DFT results

Q: What does r2SCAN+rVV10 give for Hg2Te in P3m1?
A: The volumetric mass density is 9.18 g/cc, the energy above the convex hull of competing phases is 12 meV/atom, the cohesive energy per atom is 1.42 eV/atom and the DOS(EF) is 0.11 per eV per atom.